DFT results

| Formula | Symmetry | Case | experimental value | Functional | Result |
|---|---|---|---|---|---|
| Y2CoPdC | P4/mmm | +2% biaxial strain in the (001) plane | - | r2SCAN | lattice constant a 5.067 Å; lattice constant c 3.554 Å; density 6.464 g/cm³; mean distance to the nearest neighbour 2.343 Å; shortest distance from Co to its first shell of neighbours 1.777 Å; longest distance from Co to its first shell of neighbours 1.777 Å |
| Hg3Cd4Se3Te4 | R3m, No. 160 | - | - | r2SCAN | lattice constant a 4.523 Å; lattice constant c 77.35 Å; density 6.539 g/cm³; mean distance to the nearest neighbour 2.742 Å |
| CuCo8Hf3 | R3m, No. 160 | - | - | r2SCAN | lattice constant a 4.807 Å; lattice constant c 23.49 Å; density 11.34 g/cm³; mean distance to the nearest neighbour 2.504 Å |
| Mo3TiSSe7 | Cm, No. 8 | under an applied pressure of 1 GPa | - | r²SCAN+D3(BJ) | lattice constant a 25.79 Å; lattice constant b 3.306 Å; lattice constant c 5.764 Å; density 6.382 g/cm³; mean distance to the nearest neighbour 2.490 Å; shortest distance from Se to its first shell of neighbours 2.520 Å |
| Sn2CaS3 | P-3m1, No. 164 | - | - | HSE06 | lattice constant a 4.095 Å; lattice constant c 10.10 Å; density 4.230 g/cm³; mean distance to the nearest neighbour 2.886 Å |
| CaC2 | P4_2/mnm, No. 136 | - | CaC2 (tetragonal, I4/mmm): density = 2.22 g/cm³ (298 K) | r2SCAN | lattice constant a 4.409 Å; lattice constant c 5.338 Å; density 2.052 g/cm³; mean distance to the nearest neighbour 1.664 Å |
| Ga2Cu3Pt2 | R3m, No. 160 | uniaxial [0001] strain of +1.5% | - | r2SCAN | lattice constant a 2.772 Å; lattice constant c 43.94 Å; density 12.27 g/cm³; mean distance to the nearest neighbour 2.614 Å; shortest distance from Ga to its first shell of neighbours 2.581 Å; longest distance from Ga to its first shell of neighbours 2.772 Å |
| Mo2Re2S7Se | P3m1 | at 1.5 GPa | - | r²SCAN+D3(BJ) | lattice constant a 3.192 Å; lattice constant c 23.93 Å; density 6.821 g/cm³; mean distance to the nearest neighbour 2.398 Å; shortest distance from Re to its first shell of neighbours 2.371 Å; longest distance from Re to its first shell of neighbours 2.389 Å |